First-principles data

compound, space group, system, functional, "lattice thermal conductivity along the most conductive direction at room temperature (BTE, r2SCAN) [W/(m·K)]", "isotopically pure average lattice thermal conductivity at room temperature (r2SCAN, BTE) [W/(m·K)]", 4ph scattering rate Γ_4ph normalised by the total rate for heat-carrying modes at room temperature (BTE with r2SCAN force constants) [%], r2SCAN BTE mean free path Λ50 at 50% thermal conductivity accumulation at room temperature [nm], lattice thermal conductivity κa at room temperature from r2SCAN BTE calculations [W/(m·K)], b-axis lattice thermal conductivity at room temperature from the Boltzmann transport equation with r2SCAN [W/(m·K)]
Be2MgSe3, "Cmc2_1, orthorhombic", temperature: 300, r²SCAN, 20.87, 22.34, 6.5, 181.9, 18.26, 20.83